Formula	Case	Theory	Remark	Lower limit of log10 of the uptake-rate ratio Ru(0001)/Al2O3 at 150 °C	Maximum log10 ratio of uptake rates, Ru(0001) over Al2O3, at 150 °C (upper bound)
Ru(0001) (clean) vs. a-Al2O3 (7.2 OH nm⁻²)	initial uptake of bis(ethylcyclopentadienyl)ruthenium after the inhibitor 3-hexyne (100 Pa; a layer with a one-molecule gap in each cell wherever it stays), P_prec = 10 Pa	transition-state theory on optB88-vdW//r2SCAN+rVV10 (no better than guessing on published processes)	r2SCAN+rVV10 missed its lab check on sticking probabilities; first steps on ideal surfaces, not a film's selectivity; one patch of a glass that a learned potential made; the limits are for a further step that takes 1 s or no time; the slab has a lower form; this approach missed its lab check on selectivity; uptake on Ru(0001) is rough	-5.5	8.6